- one H2 molecule on free-standing graphene with a divacancy: transition-state theory on rev-vdW-DF2 on r²SCAN+rVV10 geometries (remark: not checked against measurements; the molecule can also react with the sheet; rough, by a factor of ten or more; no tunnelling) per-pore rate of crossing the membrane barrier as log₁₀(r/s⁻¹), from the free gas at 25 °C and 1 bar -71.1, per-pore rate of crossing the membrane barrier as log₁₀(r/s⁻¹), from the free gas at 400 °C and 1 bar -28.0